Simulation summary

Task: estimate the r²SCAN+rVV10 shifted to the HSE06 gap result for C₁₉H₁₄O₃ (P1̄).
Answer: n (λ = 589 nm, E at 27° to b) 1.66, n(589 nm) at 15° from c 1.98 and n(589 nm) at 41° from the a axis 2.15

Task: estimate the hybrid DFT (HSE06) result for Ag5Br2Cl5 (P-1).
Answer: computed electronic band gap 0.00 eV

Q: What does r²SCAN+rVV10 shifted to the HSE06 gap give for Cl2 Hg1 I1 Tl1 (P2₁/m)?
A: The refractive index along the b axis at 589 nm is 2.17, the refractive index approximately perpendicular to (001) at a wavelength of 589 nm is 2.22 and the n(589 nm) at 4° from the a axis is 2.46.

Task: estimate the DFT (r2SCAN) result for Ti4 V3 (P2₁/m).
Answer: plasma energy 2.30 eV, RMS Fermi velocity 1.95 ×10⁵ m/s, ρλ 20.1 ×10⁻¹⁶ Ω m², minimum plasma energy ħω_p 2.10 eV, ħω_p (max) 2.56 eV and best-axis ρλ 17.9 ×10⁻¹⁶ Ω m²